Computed values

r2SCAN + spin-orbit coupling run on TlInSnBr6 (space group #149) finished: valence-band spin splitting = 33 meV, spin-splitting parameter α of the valence band = 0.22 eV Å, conduction-electron spin splitting = 150 meV
r²SCAN run on CaGa2As2 (space group #166) finished: Ga 4s orbital occupancy per atom = 1.1, band center ε_4s − E_VBM of occupied Ga states = -7.63 eV, Ga 4p orbital occupancy per atom = 1.9, As 4s orbital occupancy per atom = 1.5, band center ε_4s − E_VBM of occupied As states = -11.85 eV, As 4p orbital occupancy per atom = 4.1